Computed values

1. Nb2TaCaO8 in Cmmm: r²SCAN Im ε_inter at ħω = 0.5 eV 1.7, Im ε_inter at ħω = 0.75 eV 8.7, Im ε_inter at ħω = 1 eV 5.6, Im ε_inter at ħω = 1.25 eV 1.9, Im ε_inter at ħω = 1.5 eV 0.93, Im ε_inter at ħω = 2 eV 0.13
2. Cu4Pt5Co in P4/mmm: r²SCAN Im ε_inter at ħω = 0.5 eV 91, Im ε_inter at ħω = 0.75 eV 54, Im ε_inter at ħω = 1 eV 43, Im ε_inter at ħω = 1.25 eV 35, Im ε_inter at ħω = 1.5 eV 27, Im ε_inter at ħω = 2 eV 17
3. Ga2Pd8Te in Immm: r²SCAN Im ε_inter at ħω = 0.5 eV 83, Im ε_inter at ħω = 0.75 eV 55, Im ε_inter at ħω = 1 eV 39, Im ε_inter at ħω = 1.25 eV 29, Im ε_inter at ħω = 1.5 eV 24, Im ε_inter at ħω = 2 eV 21
4. Ga3IrY in P21/m: r²SCAN Im ε_inter at ħω = 3 eV 13, Im ε_inter at ħω = 5 eV 8.3
5. Al3Ta5 in Cmmm: r²SCAN Im ε_inter at ħω = 3 eV 18, Im ε_inter at ħω = 5 eV 9.8
6. NiPt3B2 in Pm: r²SCAN Im ε_inter at ħω = 0.5 eV 24, Im ε_inter at ħω = 0.75 eV 19, Im ε_inter at ħω = 1 eV 19, Im ε_inter at ħω = 1.25 eV 19, Im ε_inter at ħω = 1.5 eV 18, Im ε_inter at ħω = 2 eV 14
7. In2CuPd9 in P4/mmm: r²SCAN Im ε_inter at ħω = 0.5 eV 134, Im ε_inter at ħω = 0.75 eV 58, Im ε_inter at ħω = 1 eV 32, Im ε_inter at ħω = 1.25 eV 29, Im ε_inter at ħω = 1.5 eV 24, Im ε_inter at ħω = 2 eV 18
8. FrPdPo in C2/m: r²SCAN+rVV10 Im ε_inter at ħω = 3 eV 3.7, Im ε_inter at ħω = 5 eV 4.7